First-principles data

Compound	Space group	Functional	Remark	Calculated band gap [eV]
VMo3SSe7	Pm	GFN1-xTB (tight binding)	doubtful: it relaxed to a cell whose proportions differ from the given one's by over 8%	0.00